Formula  Space group  Functional  Remark  Result
ordered In<sub>0.6</sub>Ga<sub>0.2</sub>Al<sub>0.2</sub>P  R3m  r2SCAN+D4  -  directionally averaged hole effective mass (harmonic mean) 0.244 m0
SrAl<sub>2</sub>Ga<sub>2</sub>S<sub>7</sub>  P-1  DFT-PBEsol  doubtful  directionally averaged hole effective mass (harmonic mean) 1.011 m0
RbNaMg2P2  P4mm  DFT-PBEsol  -  directionally averaged hole effective mass (harmonic mean) 0.701 m0; arithmetic mean of the Voigt and Reuss shear moduli 15.93 GPa; Young's modulus (Voigt–Reuss–Hill average) 39.47 GPa; C<sub>11</sub> 77.29 GPa; C<sub>12</sub> 6.76 GPa
ordered Zn<sub>0.5</sub>Cd<sub>0.5</sub>Se<sub>0.25</sub>S<sub>0.75</sub>  P1  OFR2  -  directionally averaged hole effective mass (harmonic mean) 0.394 m0
ordered CdTe<sub>0.5</sub>Se<sub>0.5</sub>  P-4m2  SCAN  -  directionally averaged hole effective mass (harmonic mean) 0.187 m0
ordered MgAs<sub>0.5</sub>P<sub>1.5</sub>  C2  rVV10  -  directionally averaged hole effective mass (harmonic mean) 0.310 m0
Sn<sub>6</sub>SiO<sub>8</sub>  F-43m  DFT-r2SCAN  doubtful  directionally averaged hole effective mass (harmonic mean) 1.477 m0
Be<sub>3</sub>Cd<sub>3</sub>Se<sub>2</sub>Te<sub>4</sub>  P3m1  DFT-r2SCAN  -  directionally averaged hole effective mass (harmonic mean) 0.331 m0
MgGa2GeN4  I-42m  r2SCAN+rVV10  -  directionally averaged hole effective mass (harmonic mean) 0.555 m0
BaSrAsI  R3m  DFT-PBEsol  doubtful  directionally averaged hole effective mass (harmonic mean) 0.703 m0
TlTeS  P1  DFT-PBEsol  -  directionally averaged hole effective mass (harmonic mean) 0.156 m0; arithmetic mean of the Voigt and Reuss shear moduli 11.97 GPa; Young's modulus (Voigt–Reuss–Hill average) 29.72 GPa; VRH Poisson's ratio 0.241; longitudinal wave velocity of the polycrystalline aggregate 2.237 km/s
ordered YHf<sub>0.5</sub>Zr<sub>0.5</sub>NO<sub>2</sub>  C2  DFT-PBEsol  -  directionally averaged hole effective mass (harmonic mean) 1.049 m0; arithmetic mean of the Voigt and Reuss shear moduli 88.54 GPa; Young's modulus (Voigt–Reuss–Hill average) 227.8 GPa; VRH Poisson's ratio 0.286; longitudinal wave velocity of the polycrystalline aggregate 6.545 km/s
Sc<sub>3</sub>RbCu<sub>2</sub>O<sub>6</sub>  C2/m  DFT (LDA)  doubtful  directionally averaged hole effective mass (harmonic mean) 2.208 m0
LiHfIrGe  F-43m  DFT-PBEsol  -  directionally averaged hole effective mass (harmonic mean) 0.632 m0; arithmetic mean of the Voigt and Reuss shear moduli 76.51 GPa; Young's modulus (Voigt–Reuss–Hill average) 199.2 GPa; C<sub>11</sub> 226.8 GPa; C<sub>12</sub> 138.3 GPa
Sr2SiO4  P21/m  AM05  doubtful  directionally averaged hole effective mass (harmonic mean) 3.158 m0
Li<sub>2</sub>CaBr<sub>4</sub>  C2/m  DFT-PBEsol  -  directionally averaged hole effective mass (harmonic mean) 1.020 m0; arithmetic mean of the Voigt and Reuss shear moduli 6.14 GPa; Young's modulus (Voigt–Reuss–Hill average) 15.80 GPa; VRH Poisson's ratio 0.286; longitudinal wave velocity of the polycrystalline aggregate 2.536 km/s